Calculated properties

* gamma′-Fe3PtN: DFT-r2SCAN perceptual lightness L* 75, CIE a* 1, CIE b* -2, CIE 1976 a,b chroma 2
* rubidium mercury fluoride (RbHg2F8) [C2/m]: r²SCAN+rVV10 mean Bader basin volume V_Bader of Rb 26.2 Å3, mean Bader basin volume V_Bader of Hg 16.4 Å3, mean Bader basin volume V_Bader of F 16.4 Å3
* lanthanum tungsten nitride (La2W2N5) [P4/mmm]: DFT-r2SCAN average partial charge on lanthanum by Bader partitioning 1.90 e, average partial charge on tungsten by Bader partitioning 2.07 e, average partial charge on nitrogen by Bader partitioning -1.59 e
* intermetallic Ac2IrHg [R-3m]: DFT-r2SCAN imaginary dielectric function ε2 (interband only) at 0.5 eV 43, imaginary dielectric function ε2 (interband only) at 0.75 eV 52, imaginary dielectric function ε2 (interband only) at 1 eV 45, imaginary dielectric function ε2 (interband only) at 1.25 eV 32, imaginary dielectric function ε2 (interband only) at 1.5 eV 25, imaginary dielectric function ε2 (interband only) at 2 eV 16